Simulation summary

DFT (PBEsol) gives a neutral vacant Sr site in Sr2YRh4Sb3 (P-4m2) (30-atom supercell) (remark: doubtful: the average over energy may be far from the value at the Fermi level itself, and can even change the other way) an electronic DOS in a window of about ±0.4 eV centered on the Fermi energy of 0.648 states/eV per atom.
Stillinger-Weber (force field) gives ZnCd3SSe2Te (Amm2) a transverse sound velocity v_t of the polycrystalline aggregate of 2.299 km s⁻¹ and an elastic-constant Debye temperature T_D of 254.4 K.
DFT (r2SCAN) gives a Ba substitutional on La (18-fold site) in La2Cu9Mn3As7 (P-6) (site fraction 1/4) (remark: not the ground state) an electronic DOS in a window of about ±0.4 eV centered on the Fermi energy of 0.219 states/eV per atom, a degree of spin polarisation around E_F of 15.43 %, a net spin magnetic moment per cell of 27.63 μ_B and a maximum site-projected spin moment of 4.098 μ_B.
hybrid DFT (HSE06) predicts that a neutral vacant Ga site in AuGaSe2 (P4_2/m) (32-atom supercell) has a theoretical largest energy gap near the Fermi level of 1.449 eV, a theoretical gap between the highest occupied and lowest unoccupied levels of 0.080 eV, a net spin magnetic moment per cell of 1 μ_B and a maximum site-projected spin moment of 0.234 μ_B.
hybrid DFT (HSE06) gives the (10-10) face of BaTiBi3 (P6_3/mmc) (19.5 Å thick film) an electronic DOS in a window of about ±0.2 eV centered on the Fermi energy of 0.453 states/eV per atom.
HISS predicts that the (010) face of Bi3AsSe2 (C2/c) (13.8 Å thick film) has a theoretical electronic band gap of 0.00 eV.
HSE06+D3 predicts that a nanosheet of TaSe2H (R3m) (3L) has a theoretical lowest direct bandgap of 2.840 eV.
hybrid DFT (HSE06) predicts that the (001) face of rock-salt InSe (Fm-3m) (14.5 Å thick film) has an electronic DOS in a window of about ±0.2 eV centered on the Fermi energy of 0.374 states/eV per atom.
DFT (PBEsol) gives L12 VRh3 an electronic DOS in a window of about ±0.4 eV centered on the Fermi energy of 0.767 states/eV per atom.
hybrid DFT (HSE06) gives the (110) face of ZrCuGa (F-43m) (12.5 Å thick film) a theoretical electronic band gap of 0.00 eV.
DFT (PBEsol) gives the (110) face of BaSrTe2 (P4/mmm) (10.2 Å thick film) a theoretical electronic band gap of 1.57 eV.
DFT (r2SCAN) predicts that a neutral vacant Ge site (site 5 of 5) in SnGe5 (P-3m1) (36-atom simulation cell, Ge-rich chemical potentials) has a formation energy of 2.71 eV.